We ran DFT (r2SCAN) on tetragonal CaAu2Si2 (I4/mmm, #139) and found that its r2SCAN resistivity of a square wire of width 8 nm at 300 K is 25.7 μΩ cm.

When fully lithiated graphite (LiC6) is calculated with DFT (r2SCAN), the resistivity scaling figure of merit ρ_0 × λ is 12.7 10⁻¹⁶ Ω m², the ρλ figure of merit along the optimum axis is 9.5 10⁻¹⁶ Ω m², the resistivity–mean free path product along the least favorable axis is 40.4 10⁻¹⁶ Ω m² and the spin polarization P of the electric current (P < 0 for minority spin) is 0.00 %.

We ran hybrid DFT (HSE06) on trigonal LiBa6ScTe4S6 (P-3, #147) and found that its calculated direct gap E_g^dir is 1.13 eV.

We ran Boltzmann equation in r²SCAN on trigonal CsLuW2O8 (P-3m1, #164) (temperature: 300) and found that its r2SCAN Boltzmann-equation mean phonon linewidth relative to frequency at 300 K is 34.30 %.

We ran DFT (r2SCAN) on rhombohedral CsTaF6(41-50) surface (R-3, #148) and found that its γ_surf is 0.12 J m⁻².

When ZnAlSbTe (R3m) is calculated with hybrid DFT (HSE06), the calculated electronic band gap is 2.00 eV.

We ran r²SCAN+rVV10 on orthorhombic InGa4S5(010) surface (Pnnm, #58) and found that its γ_surf is 0.50 J m⁻².

We ran Meep, on r²SCAN on NbGe2 (P6222) and found that its wire-grid polarisation extinction ratio for 365 nm light is 41.1 dB and its wire grid polarizer transmission (365 nm) is 63 %.

We ran DFT (r2SCAN) on tetragonal V2ReH (I-4m2, #119) and found that its electrical resistivity at 300 K is 10.5 μΩ cm.

When Bi2InO6 (P42/mnm) is calculated with r²SCAN, from the optical spectrum, the plasma frequency ω_p of the free electrons is 2.56 eV.

We ran G0W0@r²SCAN on YMg2 (I4/mmm) and found that its G0W0 quasiparticle lifetime of electrons 2 eV above the Fermi level is 3.9 fs, its electron λ_inel (2 eV, G₀W₀) is 2.2 nm, its electron λ_inel (5 eV, G₀W₀) is 0.8 nm, its G0W0 quasiparticle lifetime of holes 2 eV below the Fermi level is 2.8 fs and its hole IMFP at 2 eV (G0W0) is 1.7 nm.

We ran DFT (r2SCAN) on Ni3Ga4 (Ia-3d) and found that its ρ is 8.29 g/cm3, its formation energy ΔE_cp relative to the most competing phases is 13 meV per atom, its cohesive energy (E_coh) is 4.02 eV/atom and its N(E_F) is 0.39 per eV per atom.